DFT results

hydroxylated α-cristobalite SiO2(101) (single silanols, 4.9 OH/nm²), O atom (in C2H6AlO3; bonded to 2 O) of the adsorbed product of the step O-AlMe2* + O3 → O-AlMe(CH2-OOOH)* (earlier: AlMe3 monomer binds at O-H and loses Me as CH4), adsorption density 0.61 nm⁻²; r²SCAN ΔSCF on r²SCAN+rVV10 geometries (remark: not checked against measurements; the product may have lower forms); initial-state part of the O 1s shift (relative to O bonded to 2 O in gaseous O3): -4.91 eV